According to r2SCAN+rVV10, La1 Sr1 Te2 (space group P4/mmm) has a surface energy of the most stable facet and termination of 0.45 J m⁻² and a work function ϕ of the energetically favoured termination of the easiest-to-form crystal face of 2.35 eV.
At the r2SCAN+DMFT at 600 K with a fixed double counting level, Fe2MnSn (space group P4/mmm) (double counting: fixed, kelvin: 600) shows a magnetic-ion contribution to the states at the poorer edge of the DMFT gap (0 if there is no gap or a wide band sets it) of 0.00 %.
At the r2SCAN+rVV10, against HSE06's band edges level, a substitutional C impurity at the N site in Br1 Hf1 I1 N2 Zr1 (space group P21/m) shows an acceptor-related photoluminescence band maximum ħω_max of 1.87 eV and a classical energy barrier to non-radiative capture at the defect of 2.59 eV.
According to r²SCAN, Cu1 Hf1 Ni4 (space group F-43m) has a transport spin polarisation Pt (negative for minority spin) of 0.00 %, a smallest principal value of the plasma frequency tensor of 3.94 eV, a free-carrier plasma frequency along the direction where it is highest of 3.94 eV, a bulk resistivity times mean free path, ρ0λ of 11.4 10⁻¹⁶ Ω m², a resistivity times electron mean free path along the axis where the product is smallest of 11.4 10⁻¹⁶ Ω m² and a highest ρλ among the transport axes of 11.4 10⁻¹⁶ Ω m².